Simulation summary

formula	system	theory	remark	molecular adsorption energy (negative if bound) [eV]
a-SiO2 (4.1 OH/nm²)	1,2-ethanedithiol adsorbed, 1.45 nm² of surface per supercell	rev-vdW-DF2//r2SCAN+rVV10	not checked against measurements; one patch of a glass that a learned potential made; the slab has a lower form	-0.89
bare W(110) surface	bis(cyclopentadienyl)dihydridomolybdenum adsorbed on a full inhibitor layer of butanethiol (bound by BuSH → C4H9* + S* + ½ H2; 2.7 per nm²), less one molecule per cell,, 1.48 nm² of surface per supercell	r2SCAN+rVV10	not checked against measurements	-2.72
bare Ru(0001) surface	methoxo(methyl)bis(methylcyclopentadienyl)hafnium adsorbed on a full inhibitor layer of butanal (bound by butanal → C4H7O* + ½ H2; 3.8 per nm²), less one molecule per cell,, 1.57 nm² of surface per supercell	rev-vdW-DF2//r2SCAN+rVV10	not checked against measurements	-0.92
amorphous Si3N4 with 4.3 NH2 and 4.3 NH per nm²	tricarbonyl(trimethylenemethane)ruthenium adsorbed on a full inhibitor layer of benzenethiol (bound by PhSH + NH2* → C6H5S* + NH3; 3.4 per nm²), 1.16 nm² cell	HSE06-D3(BJ)//r2SCAN+rVV10	not checked against measurements; one patch of a glass that a learned potential made; the slab has a lower form	-0.52
bare Mo(110) surface	MoO2Cl2 adsorbed on a full inhibitor layer of butylphosphonic acid (bound by BuPO3H2 → PC4H10O3* + ½ H2; 5.9 per nm²), 1.54 nm² of surface per supercell	optB88-vdW//r2SCAN+rVV10	not checked against measurements; the adsorbed precursor is ionized, so this holds only at about one per cell	-0.79
clean (100)-oriented TiN surface	MoCl5 adsorbed on a full inhibitor layer of butanethiol (bound by BuSH → C4H9S* + ½ H2; 5.6 per nm²), 1.78 nm² of surface per supercell	r2SCAN+rVV10	not checked against measurements; the adsorbed precursor is ionized, so this holds only at about one per cell; the reference layer relaxed to a lower form	-1.02
a-Al2O3 (7.2 OH/nm²)	Mo(CO)6 adsorbed on a full inhibitor layer of trichloro(propyl)silane (bound by Si(nPr)Cl3 + H* → SiC3H7Cl2* + HCl; 2.7 per nm²), less one molecule per cell,, 1.11 nm² of surface per supercell	r2SCAN+rVV10	not checked against measurements; one patch of a glass that a learned potential made; the slab has a lower form	-0.82